Al3InGa2Sb6 (space group P1, no. 1) was studied in HSE03 (remark: doubtful: it includes the strain energy of another functional's geometry), where its energy of mixing from In2GaSb3 and Al2GaSb3 in the Cc structure equals 2.934 meV/atom.